First-principles data

Compound & Symmetry & System & Method & d_min(Ar-Hf) [angstrom] & d_min(Ar-N) [angstrom] & Ar–vacancy distance (vacancy on the nearest ideal N site) [angstrom] \\
\hline
HfN & Fm3̄m, #225 & argon trapped by the nitrogen vacancy, Ar with 6 Hf and 12 N neighbors & r2SCAN meta-GGA & 2.54 & 3.18 & 0.00 \\